{"formula": "CaAg₄Bi₂", "sg": "R-3m", "xc": "DFT (r2SCAN)", "remark": "doubtful: it includes the strain energy of another functional's geometry", "E_f [eV atom⁻¹]": -0.21}
{"formula": "Sc₂GaAlO₆", "sg": "Cm", "case": "-3% strain applied along the [010] axis", "xc": "DFT-PBE", "calculated direct band gap [eV]": 2.849}